When gaseous Al(OAc) (name: (acetato)aluminium) is calculated with binary-encounter-Bethe (BEB) theory on G0W0 levels//ωB97X-D3(BJ) (remark: this method missed its lab check), the peak total electron-impact ionization cross section is 10.8 Å².
When gaseous PCl2(SH) (name: dichloro(sulfanyl)phosphine) is calculated with binary-encounter-Bethe (BEB) theory on Hartree-Fock orbitals with an ωB97M-V threshold (remark: this method missed its lab check), the peak total electron-impact ionization cross section is 13.0 Å².
When gaseous B(SiH3)Cl2 (name: dichloro(silyl)borane) is calculated with binary-encounter-Bethe (BEB) theory on G0W0 levels//ωB97X-D3(BJ) (remark: this method missed its lab check), the peak total electron-impact ionization cross section is 13.0 Å².
When gaseous OsF5 (name: osmium pentafluoride) is calculated with binary-encounter-Bethe (BEB) theory on G0W0 levels//ωB97X-D3(BJ) (remark: not checked against measurements), the peak total electron-impact ionization cross section is 10.5 Å² and the electron energy at the peak of the ionization cross section is 114 eV.
When gaseous Ti(SH)3 (name: tris(sulfanyl)titanium) is calculated with binary-encounter-Bethe (BEB) theory on G0W0 levels//ωB97X-D3(BJ) (remark: not checked against measurements), the peak total electron-impact ionization cross section is 16.6 Å² and the electron energy at the peak of the ionization cross section is 62 eV.
When gaseous TeHBr (name: bromohydridotellurium) is calculated with binary-encounter-Bethe (BEB) theory on G0W0 levels//ωB97X-D3(BJ) (remark: this method missed its lab check), the peak total electron-impact ionization cross section is 10.4 Å².
When gaseous CuCp(NCMe) (name: (acetonitrile)(cyclopentadienyl)copper) is calculated with binary-encounter-Bethe (BEB) theory on G0W0 levels//ωB97X-D3(BJ) (remark: not checked against measurements), the peak total electron-impact ionization cross section is 23.7 Å² and the electron energy at the peak of the ionization cross section is 82 eV.
We ran binary-encounter-Bethe (BEB) theory on G0W0 levels//ωB97X-D3(BJ) on gaseous NbCl5(NHMe2) (name: pentachloro(dimethylamine)niobium) (remark: not checked against measurements) and found that its peak total electron-impact ionization cross section is 30.7 Å² and its electron energy at the peak of the ionization cross section is 70 eV.